Relaxed structures from a DFT study of the aqueous cleavage of the Si-O bond of SiF-O at a corner of the cage Si4O6, whose other corners bear H (a cluster model of SiO2) by water (helped by H3PO4); 3 further explicit waters

They can include metastable forms and fragments. Learned potentials proposed many of the starting structures.

The reactants' complex (1 F, 14 H, 14 O, 1 P and 4 Si atoms, singlet), relaxed in B3LYP-D4 in a continuum of water:
34
pbc="F F F"
F 3.2 -0.107 1.966
Si 2.636 -0.517 0.556
O 2.417 0.735 -0.479
Si 1.905 0.37 -2.018
O 3.03 -0.708 -2.583
Si 3.316 -2.082 -1.695
O 1.831 -2.782 -1.49
Si 0.59 -1.887 -0.83
O 0.534 -0.546 -1.815
O 1.222 -1.339 0.608
O 3.715 -1.516 -0.182
O -2.966 1.324 3.3
O -3.171 1.721 0.745
P -2.092 1.006 -0.146
O -0.774 1.871 -0.112
O -2.692 1.236 -1.57
O -1.846 -0.416 0.232
O -1.084 -0.585 2.832
O -1.699 -0.194 -3.472
O 0.653 1.355 1.993
H 1.711 1.536 -2.865
H 4.319 -2.96 -2.276
H -0.632 -2.659 -0.73
H -2.565 2.075 3.764
H -2.287 0.606 3.324
H -3.08 1.594 1.752
H -0.186 1.7 0.7
H -2.301 0.689 -2.337
H -1.355 -0.711 1.888
H -0.892 -1.463 3.193
H -1.488 0.319 -4.268
H -0.834 -0.408 -3.065
H 0.733 2.088 2.623
H 0.13 0.658 2.455

The products' complex (1 F, 14 H, 14 O, 1 P and 4 Si atoms, singlet), relaxed in B3LYP-D4 in a continuum of water:
34
pbc="F F F"
F -0.131 -0.993 -3.905
Si 0.253 -0.288 -2.525
O 0.845 -1.442 -1.509
Si 2.365 -1.585 -0.856
O 3.36 -0.825 -1.929
Si 3.034 0.767 -2.264
O 3.054 1.515 -0.807
Si 2.722 0.952 0.715
O 2.397 -0.671 0.512
O 1.456 1.705 1.372
O 1.48 0.749 -2.82
O -1.088 -2.631 0.247
O -1.245 0.109 2.86
P -1.948 0.54 1.534
O -2.714 -0.692 0.928
O -0.996 1.138 0.535
O -3.053 1.515 2.027
O -4.106 3.096 0.294
O -1.076 0.403 -1.969
O 0.432 -1.793 2.45
H 2.707 -2.978 -0.605
H 3.951 1.365 -3.223
H 3.887 1.138 1.577
H -0.507 -2.364 -0.492
H -1.457 -3.495 0.006
H -0.539 -0.631 2.743
H -2.128 -1.452 0.612
H 0.528 1.527 1.046
H -3.422 3.552 -0.223
H -3.464 2.13 1.32
H -4.636 2.615 -0.363
H -1.089 0.72 -1.015
H -0.07 -2.276 1.756
H 1.196 -1.419 1.972

An intermediate (1 F, 14 H, 14 O, 1 P and 4 Si atoms, singlet), relaxed in B3LYP-D4 in a continuum of water:
34
pbc="F F F"
F 1.09 -2.312 -2.48
Si 0.081 -1.211 -1.834
O -0.344 -0.681 -3.436
Si -1.251 0.624 -3.778
O -2.684 0.415 -2.95
Si -2.517 0.011 -1.353
O -1.626 1.267 -0.698
Si -0.161 1.653 -1.397
O -0.513 1.899 -2.992
O 0.729 0.267 -1.327
O -1.519 -1.288 -1.307
O -2.459 2.464 1.682
O -0.564 -1.009 1.838
P -0.095 0.06 2.76
O 0.948 1.046 2.153
O 0.546 -0.649 4.028
O -1.22 0.965 3.349
O 0.509 -2.031 -0.243
O 3.013 -2.543 0.482
O 2.768 0.243 0.576
H -1.459 0.89 -5.196
H -3.785 -0.187 -0.664
H 0.487 2.788 -0.754
H -2.148 3.382 1.708
H -2.197 2.125 0.797
H 2.207 0.263 -0.229
H 1.706 0.662 1.56
H 0.913 -0.054 4.705
H 1.456 -2.277 -0.039
H 0.102 -1.618 0.593
H 3.079 -3.128 1.254
H 3.627 -2.91 -0.175
H -1.708 1.583 2.687
H 2.99 -0.708 0.678

An intermediate (1 F, 14 H, 14 O, 1 P and 4 Si atoms, singlet), relaxed in B3LYP-D4 in a continuum of water:
34
pbc="F F F"
F -0.293 -0.545 -3.614
Si 0.055 0.266 -2.167
O 0.747 -1.13 -1.481
Si 2.284 -1.159 -0.898
O 3.209 -0.34 -2
Si 2.81 1.23 -2.388
O 2.764 2.011 -0.924
Si 1.704 1.374 0.18
O 2.263 -0.179 0.449
O 0.28 1.197 -0.598
O 1.264 1.169 -2.92
O -1.095 -2.624 0.017
O -2.188 0.5 2.506
P -2.644 1.224 1.289
O -3.007 0.254 0.114
O -1.646 2.284 0.714
O -3.936 2.042 1.681
O 1.573 -1.337 2.907
O -1.574 0.639 -2.014
O -0.916 -1.723 2.409
H 2.772 -2.5 -0.606
H 3.743 1.835 -3.329
H 1.629 2.147 1.415
H -0.452 -2.162 -0.565
H -0.878 -3.566 -0.051
H -1.418 -0.834 2.44
H -2.479 0.394 -0.74
H -0.89 1.891 0.151
H 1.727 -0.717 3.637
H -4.336 2.569 0.967
H 1.933 -0.897 2.107
H -2.103 0.329 -2.766
H -0.974 -2.092 1.451
H 0.071 -1.549 2.628

An intermediate (1 F, 14 H, 14 O, 1 P and 4 Si atoms, singlet), relaxed in B3LYP-D4 in a continuum of water:
34
pbc="F F F"
F 1.71 -1.48 -0.203
Si 0.871 -0.068 0.23
O 2.295 0.621 0.789
Si 2.462 1.194 2.318
O 1.481 2.527 2.421
Si -0.102 2.268 1.989
O -0.66 1.129 3.062
Si 0.135 -0.324 3.04
O 1.729 0.059 3.291
O 0.05 -0.85 1.478
O -0.033 1.515 0.535
O -1.621 -2.876 -1.915
O -1.93 1.178 -1.229
P -0.913 0.497 -2.22
O -1.569 -0.548 -3.045
O -0.271 1.593 -3.13
O 0.238 -0.073 -1.324
O 0.972 3.307 -1.612
O -2.162 -2.332 0.534
O 0.865 -3.452 -1.866
H 3.842 1.466 2.699
H -0.899 3.489 2.001
H -0.39 -1.285 4
H -1.646 -1.987 -2.409
H -1.867 -2.665 -0.938
H -1.432 1.496 -0.422
H 1.065 -4.307 -1.455
H 0.221 2.324 -2.617
H 0.737 2.899 -0.755
H 0.563 4.187 -1.594
H -1.412 -1.821 0.91
H -2.931 -1.745 0.604
H -0.629 -3.165 -1.905
H 1.235 -2.773 -1.26

An intermediate (1 F, 14 H, 14 O, 1 P and 4 Si atoms, singlet), relaxed in B3LYP-D4 in a continuum of water:
34
pbc="F F F"
F -1.115 0.718 -1.903
Si -0.955 -0.016 -0.407
O -0.574 1.489 0.424
Si -1.152 1.974 1.867
O -2.809 1.932 1.761
Si -3.446 0.477 1.248
O -2.941 -0.616 2.404
Si -1.294 -0.754 2.548
O -0.774 0.772 2.954
O -0.715 -1.047 1.051
O -2.679 0.091 -0.12
O -1.32 -1.664 -1.329
O 1.45 -2.309 0.441
P 1.979 -1.14 -0.482
O 2.479 -1.827 -1.808
O 0.785 -0.242 -0.815
O 3.148 -0.431 0.13
O 0.34 -2.496 -3.253
O 1.321 2.951 -0.76
O 3.333 2.038 0.387
H -0.652 3.278 2.291
H -4.902 0.527 1.149
H -0.899 -1.753 3.536
H -0.71 -1.957 -2.066
H -1.438 -2.424 -0.736
H 0.576 -2.02 0.845
H 1.738 -2.149 -2.397
H 0.564 2.442 -0.358
H 0.222 -3.434 -3.48
H 0.266 -2.013 -4.094
H 2.484 2.472 -0.086
H 1.15 3.886 -0.566
H 3.25 0.992 0.291
H 3.29 2.254 1.335
